Simulation summary

| crystal | space group | case | theory | remark | result |
|---|---|---|---|---|---|
| aqueous half-reaction [RuF5(H2O)]⁻ + e⁻ ⇌ [RuF5(H2O)]²⁻ | - | - | PBE0-D3(BJ)/SMD//B3LYP-D4 with 12 explicit outer waters | the method's mean absolute error on like measurements is 0.19 V | standard reduction potential vs SHE 0.48 V |
| gas-phase ligand-exchange reaction MoO₂Cl₂ + AlH(CH₃)₂ → MoH(O)₂Cl + Al(CH₃)₂Cl | - | - | PBE0-D3(BJ)//ωB97X-D3(BJ) | not checked against measurements; the saddle lies below the separated products | activation enthalpy at 298 K (from separated reactants, singlet path) -86.3 kJ/mol |
| beta-Ga₂O₃ | C2/m | V_Ga–N_O, charge +3, at a 4-fold site of Ga and a 3-fold site of O, C1 but nearly Cs symmetry, local vibrational mode: the 3rd highest of 3, mostly of atoms other than the defect's N | r2SCAN | the defect's name may not fit its relaxed structure | share of the mode's kinetic energy (on an O 1.34 Å from the defect's N, the highest in share of 3 such) 0.31; share of the mode's kinetic energy (on an O 1.34 Å from the defect's N, the 2nd highest in share of 3 such) 0.30; share of the mode's kinetic energy (on an O 1.34 Å from the defect's N, the 3rd highest in share of 3 such) 0.30; share of the mode's kinetic energy (on the defect's N) 0.08 |
| Si(100)-2×1 with each dimer capped by one NH₂ and one H and all NH₂ aligned along one side of the row | - | etch step (*Si)2(*SiH)Si(NH2) + HF(g) + H2O(g) → (*Si)2(*SiH)SiF + H2O(g) + NH3(g) (HF replacing NH2, with H2O as the proton's relay), 1.18 nm² surface cell | HSE06-D3(BJ)//r2SCAN+rVV10 | r2SCAN+rVV10 missed its lab check on barriers | activation barrier (from the adsorbed state) 0.61 eV; transition-state energy (relative to the separated reactants) -0.72 eV; reverse barrier (from the adsorbed products) 0.74 eV; overall barrier (largest rise from any state to a later one, desorption included) 0.72 eV |
| adsorbed CH₂NH₂ on Al/Co-terminated CoAl(110) | - | - | rev-vdW-DF2 | - | N-H bond length within the adsorbate 1.03 Å |
| bare Ru(0001) | - | reaction RuCpEt(CO)2 → Ru(C5H5)Et(CO)* + CO* (RuCpEt(CO)2 = dicarbonyl(cyclopentadienyl)(ethyl)ruthenium) at a full inhibitor layer of (dimethylamino)trimethylsilane (bound by SiMe3(NMe2) → SiC5H14N* + ½ H2; 1.9 per nm²), 1.57 nm² cell, gas at 10 Pa | transition-state theory on r2SCAN+rVV10 | not checked against measurements; from a constrained structure, not a true saddle; the inhibitors move aside, over an unknown barrier; the top may be a constrained point on the way into the layer; with estimated vibrations | Arrhenius activation energy of the reaction from the adsorbed state (250 °C) 0.49 eV; log10 of the prefactor of the reaction from the adsorbed state in s⁻¹ (250 °C) 12.1; log10 of the rate constant of the reaction from the adsorbed state in s⁻¹ (250 °C) 7.3; log10 of the reverse rate constant in s⁻¹ (250 °C) -10.2; log10 of the reaction probability per collision (250 °C) -6.1 |
| gaseous BO⁻ | - | singlet, anion of: boron monoxide | ωB97X-D3(BJ) | - | zero-point energy 0.109 eV; harmonic wavenumber 1758 cm-1 |
| an adatom of K on free-standing monolayer 1T-SnS2 | - | - | HSE06 | a shallow level, mostly set by the cell's size; depends on the cell's size; such values missed their lab check | transition level above valence band (+1/0) 2.13 eV; transition level below conduction band (+1/0) 0.40 eV; transition level relative to the vacuum level (+1/0) -5.31 eV |
| gas-phase dissociation MoO(NMe2)⁻ → MoO + NMe2⁻ | - | - | ωB97M-V//ωB97X-D3(BJ) | not checked against measurements | dissociation energy at 0 K 3.95 eV |
| tetragonal TiAl | P4/mmm | mode I cleavage on (001), L1_0 structure, cleaved between layers 2.03 Å apart into Ti- and Al-terminated surfaces | r2SCAN | not checked against measurements; r2SCAN probably overstates the clean faces' magnetism | relaxed work of separation (both faces together, in the 1×1 cell) 4.50 J/m²; rigid work of separation (both faces together, unrelaxed) 4.60 J/m²; peak traction (in rigid separation) 25.1 GPa; opening at the peak traction 0.8 Å; rigid work of separation per broken bond 0.57 eV |
| AlMe2Cl adsorbed on diamond(100)-(2×1), with one H on each dimer atom | - | 0.99 intact molecules per nm² | RPA+rSE@PBEsol//r2SCAN+rVV10 | not checked against measurements; counts from the monomer, though the vapour can be largely dimers | adsorption energy (negative if bound) -0.42 eV |
| orthorhombic Mo₂OsB₂ | Pnnm | r²SCAN geometry, c < a < b setting | PBEsol | - | mean Fermi velocity 3.50 ×10⁵ m/s |
| cubic Ir | Fm3̄m | freestanding (111) thin film (t = 1.11 nm), 5 atomic layers thick, top surface covered by an ordered fluorine overlayer at 7.8 atoms nm⁻², T = 300 K, current ∥ [12̄1] | r2SCAN | not checked against measurements; for the clean film: its moments are unsure | ratio to the clean film's ballistic conductance (along the same crystal direction) 0.843 |
| loss of one F atom from adsorbed MoF₃ to the surface, forming MoF₂* and F*, on Si-terminated MoSi₂(112) in the tetragonal phase | - | - | harmonic transition-state theory on optB88-vdW//rev-vdW-DF2 | the same calculation in rev-vdW-DF2 missed its lab check on barriers; further bonds break past the saddle | log10 of the forward rate constant in s⁻¹ (200 °C) 12.5; log10 of the forward rate constant in s⁻¹ (300 °C) 12.6; log10 of the forward rate constant in s⁻¹ (400 °C) 12.7 |
| non-crystalline In–Ga–Zn oxide with [In]:[Ga]:[Zn] = 1:1:4 | - | O atom (bonded to 1 Ga and 2 Zn; 3.65 Å from the defect) at an O vacancy (charge +2; the missing O was bonded to 1 In and 3 Zn; nearest metals In at 1.6 Å, Zn at 2.5 Å, Zn at 2.5 Å, Zn at 2.7 Å and Ga at 3.0 Å) | r2SCAN | not checked against measurements; a learned potential made the glass; without the cell's charged background, about 0.2 eV higher per unit of positive charge; with the core hole its sign may differ | initial-state O 1s binding-energy shift (relative to its element's mean in the defect-free film) -0.16 eV; initial-state O 1s binding-energy shift (relative to the same atom without the defect) 0.08 eV |
| CH₂ICH(ads) → CH₂CH(ads) + I(ads) on the Mo(110) surface | - | - | harmonic transition-state theory on RPBE//rev-vdW-DF2 | no saddle, as the path falls straight to the products; a reactant or product has no intact minimum | log10 of the backward rate constant in s⁻¹ (300 °C, per site at unit coverages) -11.6 |
| Si–O bond scission by HF₂⁻(aq) in the As-doped oxide cluster model SiF₃-OAs(OH)₂ | - | associative pathway, 3 additional explicit waters, etchant concentration 1 mol/L | r2SCAN-D4/SMD//B3LYP-D4 | this method missed its lab check; the change with temperature is unreliable | log10 of the Eyring rate per bond in s⁻¹ (80 °C, 1 mol/L of etchant) 8.5 |
| aqueous conversion of [VOCl(OH)(H2O)2] (distorted trigonal bipyramidal, doublet) to [VOCl(OH)(H2O)3] (octahedral, doublet) | - | liquid water as the balancing species | LC-ωPBE-D3(BJ)/SMD//B3LYP-D4 with no outer waters | not checked against measurements | standard Gibbs energy change at 25 °C 15.5 kJ/mol |
| decomposition of chemisorbed or physisorbed Al(CH₃)Cl₂ to surface-bound Al(CH₃)Cl and Cl on Al/Ir-terminated IrAl(110) | - | - | rev-vdW-DF2 | - | Al-Cl distance in the transition state (breaking bond) 4.05 Å; magnitude of the transition state's imaginary frequency (rigid slab) 22 cm-1; net Bader charge on the adsorbate in the transition state 0.06 e; zero-point correction to the forward barrier -0.02 eV |
| gaseous TiF2Cl2 | - | name: dichlorodifluorotitanium | ωB97M-V//ωB97X-D3(BJ) | - | vertical ionization energy 12.25 eV |
| β-Si₃N₄(0001) terminated with 6.0 NH₂ and 6.0 NH groups per nm² | - | reaction N-H* + SiMe3Cl → N-SiMe3* + HCl (first ligand exchange), 1.50 nm² surface cell | rev-vdW-DF2//r2SCAN+rVV10 | not checked against measurements | adsorption energy before reaction (negative if bound) -0.40 eV; reaction energy (from the separated reactants to the separated products) 0.35 eV; reaction energy (from the separated reactants to the adsorbed products, before desorption) 0.23 eV; desorption energy of the gaseous product 0.12 eV |
| an isolated pair of neutral B and Ar atoms | - | lowest electronic state found, head-on collision, by centre-of-mass energy | scalar-relativistic MP2 | not checked against measurements | distance of closest approach (at 1 eV) 2.002 Å; distance of closest approach (at 3 eV) 1.588 Å; distance of closest approach (at 10 eV) 1.243 Å; distance of closest approach (at 30 eV) 0.994 Å; distance of closest approach (at 100 eV) 0.732 Å; distance of closest approach (at 300 eV) 0.4828 Å |
| a free-standing (010) film of 4 cation layers cut from polar orthorhombic (Pca21) ZrO2 | - | polar axis c, with 2 H2O taken up on each face per 27 Å² cell | HSE06 on r2SCAN+rVV10 geometries | not checked against measurements; it may have no barrier to the lower form; only metastable | energy relative to the bulk monoclinic (P21/c) phase and free H2O at 0 K 37.8 meV per cation |
| Al-doped rutile TiO₂ with 2 Al replacing Ti and 1 O vacancy per 16 formula units | - | lowest-energy arrangement considered, +2% biaxial epitaxial strain, (001) film, space group Cm, No. 8, ideal rutile axes ordered a ≤ b | PBEsol | the same calculation in r2SCAN+rVV10 missed its lab check; the rutile cell can't hold a distortion that may lower it; the cell is polar, so this may be a frozen ferroelectric's response; r2SCAN+rVV10 missed a lab check of how strain shifts anatase's soft mode; undoped rutile TiO2 comes out much too soft | soft-mode frequency along a 39 cm-1; soft-mode frequency along b 39 cm-1; soft-mode frequency along c 39 cm-1; soft-mode share of the ionic permittivity along a 0.75; soft-mode share of the ionic permittivity along b 0.75; soft-mode share of the ionic permittivity along c 0.64 |